Simulation summary

[hybrid DFT (HSE06)] H interstitial in amorphous In-Al-Zn-O (In:Al:Zn = 3:1:2) (remark: a learned potential made the glass; probably too shallow; leaves out levels buried in the valence band): standard deviation over sites of the filled Kohn-Sham level of H (charge -1) = 0.20 eV